Computed values

## Ag2CdSnSe4 (I-42m)
r2SCAN with spin–orbit coupling results
magnitude of the valence-band spin splitting: 2 meV
valence-band spin-splitting coefficient α: 0.39 eV Å
CB spin splitting: 2 meV
spin-splitting parameter α of the conduction band: 0.52 eV Å

## Hf2In5 (No. 127)
r²SCAN results
incompressibility: 82 GPa

## CaRuAs2 (No. 129)
r²SCAN results
average Bader charge of Ca: 1.43 e
average Bader charge of Ru: -0.23 e
average Bader charge of As: -0.60 e

## Zr2N (P-3m1)
r²SCAN results
free-carrier plasma energy without interband screening: 3.45 eV
lowest volume plasmon energy E_p: 15.67 eV
α_s (opaque sample): 49 %
luminous transmittance of a 10 nm thick film: 29 %
width of the hyperbolic frequency range: 0.00 eV
average imaginary part of the interband relative permittivity (800–2500 nm): 24

## La6SiSb2Se3 (No. 12)
r2SCAN+rVV10 results
absorption cross section per unit volume of a small sphere in water from 400 to 700 nm: 12 μm²/μm³
absorption cross section per unit volume of a small sphere in water from 700 to 1350 nm: 9.2 μm²/μm³

## La6InBi2Te3 (No. 12)
r2SCAN+rVV10 results
formation energy from the elements: -1.45 eV atom⁻¹

## RbFeBr3 (C2/c)
r2SCAN+U+rVV10 results
Rb 4p electron count per atom (filled states): 6.0
occupied Rb 4p band centre relative to the VBM: -9.75 eV
Fe 3d electron count per atom (filled states): 6.2
occupied Fe 3d band centre relative to the VBM: -3.47 eV
Br 4p electron count per atom (filled states): 5.6
occupied Br 4p band centre relative to the VBM: -1.82 eV

## FeSbF4 (C2/m)
r2SCAN+U results
average Bader charge of Fe: 1.60 e
average Bader charge of Sb: 1.51 e
average Bader charge of F: -0.78 e

## Sr3Ni2Sn4 (No. 12)
r²SCAN results
ε_2^inter(3 eV): 11
ε_2^inter(5 eV): 6.0

## HfCo5 (No. 216)
r²SCAN results
remark: metallic, and in good metals electrons carry most of the heat
bulk/shear modulus ratio: 2.61
longitudinal wave speed c_L: 5.09 km s⁻¹
shear sound velocity: 2.56 km s⁻¹
average sound velocity: 2.88 km s⁻¹
θ_Debye: 369 K
κ_min: 1.1 W/m-K

## LaMnIn4 (No. 51)
r²SCAN results
V_zz(La): 3.12 ×10²¹ V/m²
asymmetry parameter of the electric field gradient at La: 0.48
modulus of the lanthanum nuclear quadrupole coupling e²Qq/h: 15.6 MHz
highest-frequency La NQR line: 3.25 MHz
V_zz(Mn): 1.67 ×10²¹ V/m²
asymmetry parameter of the electric field gradient at Mn: 0.69

## Cs2LiMnO4 (No. 36)
r2SCAN+U shifted to the HSE06 gap results
direct absorption onset at α = 1 μm⁻¹: 3.77 eV
calculated excess of the optical onset over the energy gap: 0.08 eV
direct absorption onset at α = 10 μm⁻¹: 3.89 eV
coefficient of direct absorption for 589 nm light: 0.00 per μm
maximum theoretical PV efficiency for a 0.5-micrometer-thick absorber (direct absorption only): 0.3 %

## TiRhPdGa (No. 119)
r²SCAN results
Ti 3d electron count per atom (filled states): 2.8
Ti 3d-band center vs. E_F (occupied states): -2.65 eV
Rh 4d electron count per atom (filled states): 8.3
Rh 4d-band center vs. E_F (occupied states): -3.13 eV
Pd 4d electron count per atom (filled states): 9.2
Pd 4d-band center vs. E_F (occupied states): -4.24 eV

## Pt2InTe3 (No. 164)
r2SCAN+rVV10 results
real part of the dielectric function at 633 nm: -0.70
imaginary part of the dielectric constant at a wavelength of 633 nm: 24

## Ni2RhPt (No. 119)
r²SCAN results
ε_2^inter(0.5 eV): 109
ε_2^inter(0.75 eV): 81
ε_2^inter(1 eV): 61
ε_2^inter(1.25 eV): 56
ε_2^inter(1.5 eV): 43
ε_2^inter(2 eV): 29

## Na3Sc3CrO8 (No. 166)
r2SCAN+U results
modulus of the scandium nuclear quadrupole coupling e²Qq/h: 21.0 MHz
highest-frequency Sc NQR line: 4.50 MHz
V_zz(Cr): 10.7 ×10²¹ V/m²
asymmetry parameter of the electric field gradient at Cr: 0.05
modulus of the chromium nuclear quadrupole coupling e²Qq/h: 38.7 MHz
highest-frequency Cr NQR line: 19.3 MHz